Simulation summary

interstitial O near the Si(110)/SiO<sub>2</sub> interface, 1.2 Å into the Si from interface 2, bonded to 2 Si at charge 0, bonded to 2 Si at charge -2 by r2SCAN meta-GGA (remark: one site in one model; shallow levels aren't counted) -> single stable charge state over the full range of E<sub>F</sub> in the Si gap 0.00 e